Computed values

HSE06 ΔSCF on r²SCAN+rVV10 geometries predicts that a C atom (in C6H16NSi; bonded to 3 H and C; C-C 1.53 Å) of reacted SiH3(NiPr2) (split into C6H16NSi (on Al and N) and H (on Al)) on bare, unpassivated (10-10) AlN (coverage 1.08 per nm²) (remark: its lab check passed, but had no case like this; other products may be lower) has a binding energy Eb of the carbon 1s level with respect to the vacuum level of the surface without adsorbates (calibrated to one measured line) of 289.99 eV.
RPBE ΔSCF on r²SCAN+rVV10 geometries gives a C atom (bonded to 3 H and C) of intact adsorbed HNEtMe on bare (110)-oriented molybdenum surface (coverage 0.89 per nm²) (remark: its lab check passed, but had no case like this) a C 1s core-level binding energy (CLBE, Fermi-level reference, aligned to one measured peak) of 285.00 eV.
r²SCAN ΔSCF on r²SCAN+rVV10 geometries gives a C atom (bonded to H and 2 C) of intact adsorbed hexafluoroacetylacetone (enol) on bare, unpassivated (110) GaAs (coverage 0.74 per nm²) (remark: its lab check passed, but had no case like this) a binding energy Eb of the carbon 1s level with respect to the vacuum level of the surface without adsorbates (calibrated to one measured line) of 289.00 eV.
PBEsol ΔSCF on r²SCAN+rVV10 geometries gives a C atom (in C2H6Al; bonded to 3 H and Al; one of 2 alike) of the adsorbed product of the step N-H* + AlMe3 → N-AlMe2* + CH4 on TiN(111) with a full NH adlayer extending the nitrogen sublattice (coverage 1.08 per nm²) (remark: its lab check passed, but had no case like this; an idealized termination; the product may have lower forms; the hole is probably overscreened in this small cell) a C 1s core-level binding energy (CLBE, Fermi-level reference, aligned to one measured peak) of 283.97 eV.
HSE06 ΔSCF on r²SCAN+rVV10 geometries gives a C atom (in C5H5Ni; bonded to H, 2 C and Ni; one of 5 alike) of the adsorbed product of the step Si-H* + NiCp2 → Si-Ni(C5H5)* + CpH on Si(100)-(2×1), with one H on each dimer atom (coverage 0.85 per nm²) (remark: its lab check passed, but had no case like this; the product may have lower forms; less sure, as electrons probably drifted into a level that the hole pulls down) a binding energy Eb of the carbon 1s level with respect to the vacuum level of the surface without adsorbates (calibrated to one measured line) of 289.24 eV.
r²SCAN ΔSCF on r²SCAN+rVV10 geometries predicts that a C atom (in CO; bonded to O, and to 4 Cu of the surface) of the adsorbed product of the step CoCp(CO)2 → Co(C5H5)(CO)* + CO* on bare (100)-oriented copper surface (coverage 0.99 per nm²) (remark: its lab check passed, but had no case like this; the product may have lower forms) has a C 1s core-level binding energy (CLBE, Fermi-level reference, aligned to one measured peak) of 285.50 eV.
r²SCAN ΔSCF on r²SCAN+rVV10 geometries predicts that a C atom (in C3H9O3Ti; bonded to 3 H and O; one of 3 alike) of the adsorbed product of the step O-H* + Ti(OMe)4 → O-Ti(OMe)3* + MeOH on hydroxylated (001) face of anatase-phase TiO2 bearing 4.7 terminal OH groups per square nanometer (coverage 0.78 per nm²) (remark: its lab check passed, but had no case like this; the real surface's full reconstruction is left out; the product may have lower forms) has a binding energy Eb of the carbon 1s level with respect to the vacuum level of the surface without adsorbates (calibrated to one measured line) of 291.75 eV.
HSE06 ΔSCF on r²SCAN+rVV10 geometries gives a C atom (in CH3In; bonded to 3 H and In) of reacted InMe3 (split into CH3In (on N) and 2 × CH3 (on Si)) on bare (10-10) face of beta-Si3N4 (coverage 0.76 per nm²) (remark: its lab check passed, but had no case like this; other products may be lower) a binding energy Eb of the carbon 1s level with respect to the vacuum level of the surface without adsorbates (calibrated to one measured line) of 290.90 eV.
PBEsol ΔSCF on r²SCAN+rVV10 geometries gives a C atom (in C6H18N3Sn; bonded to 3 H and N; one of 6 alike) of reacted Sn(NMe2)4 (split into C6H18N3Sn (on Ta) and C2H6N (on Ta)) on bare cubic TaN(100), distorted (coverage 0.65 per nm²) (remark: its lab check passed, but had no case like this; the thin slab distorts; the surface is metastable, as it has a lower form; the slab is probably too thin, so it may be 0.4 eV off; other products may be lower) a C 1s core-level binding energy (CLBE, Fermi-level reference, aligned to one measured peak) of 286.04 eV.
r²SCAN ΔSCF on r²SCAN+rVV10 geometries gives a C atom (bonded to H, 2 C and Pt; one of 4 alike) of intact adsorbed Pt(MeCp)Me3 on clean m-HfO2(-111) (coverage 0.76 per nm²) (remark: its lab check passed, but had no case like this) a binding energy Eb of the carbon 1s level with respect to the vacuum level of the surface without adsorbates (calibrated to one measured line) of 290.09 eV.
PBEsol ΔSCF on r²SCAN+rVV10 geometries predicts that a C atom (in C5H2F6O2; bonded to H and 2 C) of reacted hexafluoroacetylacetone (enol) (inserted into a surface Ge-Si bond) on Si0.5Ge0.5(100), with OH on each dimer's Si and H on its Ge, on alternate sides of the row (coverage 0.82 per nm²) (remark: its lab check passed, but had no case like this; one random arrangement of the alloy; other products may be lower) has a binding energy Eb of the carbon 1s level with respect to the vacuum level of the surface without adsorbates (calibrated to one measured line) of 289.01 eV.
PBEsol ΔSCF on r²SCAN+rVV10 geometries predicts that a C atom (bonded to 2 H, O and C) of intact adsorbed EtOH on pristine wurtzite ZnO(10-10) (coverage 0.75 per nm²) has a binding energy Eb of the carbon 1s level with respect to the vacuum level of the surface without adsorbates (calibrated to one measured line) of 291.95 eV.